{"compound": "Sr5V3O13", "space_group": "P-6, hexagonal", "method": "r²SCAN+U", "density [g/cm³]": 4.05, "energy above competing phases [meV/atom]": 10}
{"compound": "LiCr4Tc(CO)20(C2HNF2)3(CN)F2", "space_group": "P1, triclinic", "method": "r²SCAN+rVV10", "density [g/cm³]": 2.16, "energy above competing phases [meV/atom]": 539, "cohesive energy [eV/atom]": 5.46}
{"compound": "LiMgZnInO4", "space_group": "I-4m2", "method": "r2SCAN", "density [g/cm³]": 5.70, "energy above competing phases [meV/atom]": 44, "cohesive energy [eV/atom]": 4.39}
{"compound": "Sr11CaSi4Se10", "space_group": "P21/m", "method": "r2SCAN", "density [g/cm³]": 4.08, "energy above competing phases [meV/atom]": 41, "cohesive energy [eV/atom]": 4.42}
{"compound": "LiTlBaMgMoO4(PO4)2", "space_group": "P-3, trigonal", "method": "r²SCAN+rVV10", "density [g/cm³]": 4.98, "energy above competing phases [meV/atom]": 67, "cohesive energy [eV/atom]": 5.33}
{"compound": "Ca8PbCu7F32", "space_group": "P1, triclinic", "method": "r²SCAN+U", "density [g/cm³]": 4.23, "energy above competing phases [meV/atom]": 18}
{"compound": "Ti3Au2B4", "space_group": "P-3m1, trigonal", "method": "r2SCAN", "density [g/cm³]": 9.30, "energy above competing phases [meV/atom]": 77, "cohesive energy [eV/atom]": 5.90, "states at Fermi level [per eV per atom]": 0.34}
{"compound": "Ba2La8Al2Bi2O3", "space_group": "I4/mmm, tetragonal", "method": "r2SCAN", "density [g/cm³]": 6.44, "energy above competing phases [meV/atom]": 25, "cohesive energy [eV/atom]": 4.83, "states at Fermi level [per eV per atom]": 0.67}
{"compound": "MnFe3Co4", "space_group": "Im-3m, cubic", "method": "r2SCAN", "density [g/cm³]": 8.27, "energy above competing phases [meV/atom]": -2, "cohesive energy [eV/atom]": 4.75, "states at Fermi level [per eV per atom]": 0.17}
{"compound": "Ti2WRu5B2", "space_group": "P4/mbm, tetragonal", "method": "r2SCAN", "density [g/cm³]": 10.43, "energy above competing phases [meV/atom]": -12, "cohesive energy [eV/atom]": 6.67, "states at Fermi level [per eV per atom]": 0.20}
{"compound": "Y23Ir20", "space_group": "R-3m, rhombohedral", "method": "r2SCAN", "density [g/cm³]": 10.75, "energy above competing phases [meV/atom]": 0, "cohesive energy [eV/atom]": 6.39, "states at Fermi level [per eV per atom]": 0.26}
{"compound": "AuWSbO6", "space_group": "C2221", "method": "r²SCAN+U", "density [g/cm³]": 8.26, "energy above competing phases [meV/atom]": 44}
{"compound": "Zr8N7", "space_group": "C2/m, monoclinic", "method": "r2SCAN", "density [g/cm³]": 7.11, "energy above competing phases [meV/atom]": 1, "cohesive energy [eV/atom]": 7.11, "states at Fermi level [per eV per atom]": 0.30}
{"compound": "Mg3Cu2Al", "space_group": "Fd-3m, cubic", "method": "r2SCAN", "density [g/cm³]": 3.81, "energy above competing phases [meV/atom]": -20, "cohesive energy [eV/atom]": 2.95, "states at Fermi level [per eV per atom]": 0.24}
{"compound": "TiTaRu2", "space_group": "Fm-3m, cubic", "method": "r2SCAN", "density [g/cm³]": 11.87, "energy above competing phases [meV/atom]": 29, "cohesive energy [eV/atom]": 6.92, "states at Fermi level [per eV per atom]": 0.78}
{"compound": "Na2RaBa2HgAs2S2", "space_group": "P-3m1, trigonal", "method": "r2SCAN", "density [g/cm³]": 4.95, "cohesive energy [eV/atom]": 3.35}
{"compound": "Ce3Pd2O8", "space_group": "I4/mmm, tetragonal", "method": "r2SCAN", "density [g/cm³]": 7.37, "energy above competing phases [meV/atom]": 71, "cohesive energy [eV/atom]": 5.98}
{"compound": "BiSc3(BO3)4", "space_group": "R-3", "method": "r2SCAN", "density [g/cm³]": 4.49, "energy above competing phases [meV/atom]": 4, "cohesive energy [eV/atom]": 6.61}
{"compound": "YBi3O6", "space_group": "R3", "method": "SCAN", "density [g/cm³]": 7.95}
{"compound": "KNaIn2F6", "space_group": "Pc, monoclinic", "method": "r²SCAN+rVV10", "density [g/cm³]": 4.34, "energy above competing phases [meV/atom]": 33, "cohesive energy [eV/atom]": 4.02}
{"compound": "HfZr2N3", "space_group": "I4/mmm, tetragonal", "method": "PBEsol", "density [g/cm³]": 9.56, "energy above competing phases [meV/atom]": 21, "states at Fermi level [per eV per atom]": 0.32}
{"compound": "Tl4Al2SiTe2S5", "space_group": "P-1, triclinic", "method": "r²SCAN+rVV10", "density [g/cm³]": 5.53, "cohesive energy [eV/atom]": 3.75}
{"compound": "MgPd6O8", "space_group": "Fm-3m, cubic", "method": "r2SCAN", "density [g/cm³]": 6.27, "energy above competing phases [meV/atom]": 51, "cohesive energy [eV/atom]": 4.12, "states at Fermi level [per eV per atom]": 0.90}
{"compound": "VSiAs", "space_group": "Pnma, orthorhombic", "method": "PBEsol", "density [g/cm³]": 6.10, "energy above competing phases [meV/atom]": 43, "states at Fermi level [per eV per atom]": 0.18}